PtSn4 in Ccce was studied in PBEsol, where its density of electronic states g(E) within roughly 0.4 eV on either side of the Fermi level equals 0.347 states/eV per atom. Hf3N2O3 in Cmcm (at 8 GPa) was studied in PBE, where its CBM effective mass equals 0.87 m0. ScNbSi2 in Pmn21 (-1.2% biaxial strain in the (010) plane) was studied in BLYP, where its calculated E$_{gap}$ equals 0.00 eV. Within revPBE+D3(BJ), rhombohedral Li$_{4}$PCl in R$\bar{3}$m (-1% (0001) biaxial strain) (remark: doubtful) is found to have a reciprocal of the direction-averaged inverse hole effective mass of 0.524 m0. orthorhombic Zn$_{2}$CdMgO$_{4}$ in Amm2 (+1% [100] uniaxial strain) was studied in PBE, where its longest Zn bond length in the first coordination shell equals 2.074 Å and its average Poisson strain equals -0.427 %. Within PBE+D3(BJ), trigonal GaIn$_{3}$TeSe$_{3}$ in P3m1 (+2% [11$\bar{2}$0] uniaxial strain) is found to have a lattice parameter a of 4.050 Å, a lattice constant c of 16.44 Å, a density of 5.469 g/cc, a mean nearest-neighbour (NN) spacing of 2.653 Å, a shortest In–neighbor distance in the first coordination shell of 2.620 Å and a longest In bond length in the first coordination shell of 2.793 Å. Within PBE, orthorhombic PbZrO$_{3}$ (lead(II) zirconate) in Amm2 (+2% (001) biaxial strain) (remark: doubtful) is found to have a reciprocal of the direction-averaged inverse hole effective mass of 0.654 m0. Within PET-OMat-S (machine-learned potential), orthorhombic Nb$_{2}$Mo$_{2}$ZrN$_{5}$ in Imm2 is found to have a lowest Γ-point phonon frequency excluding acoustic modes (imaginary reported as negative) of -211.8 cm-1.